Simulation summary

With HSE06, we obtain for Na₂ZnTe₂ in Ibam, orthorhombic a calculated Eg (direct) of 2.80 eV and a calculated Eg (with SOC) of 2.18 eV.
Calculations on Al₂Hf₅N₃ in R3̄m, rhombohedral with r2SCAN+rVV10 yield a formation energy per atom of -1.4 eV atom⁻¹.
Calculations on SrRhTeO₆ in P312, trigonal with HSE06, on the structure from r2SCAN yield an ε_inf of 4.10.
Calculations on Pd₂CuIn (101) in I4/mmm, tetragonal with r2SCAN yield a specific surface energy of 1.5 J m-2.